Crystal, Symmetry, Functional, Electron band mass [mₑ]
Cs2RbBi3Te2SSe3, "P1, triclinic", TASK, 0.25
MgLuNO, "P4/mmm, tetragonal", r2SCAN+rVV10, 0.23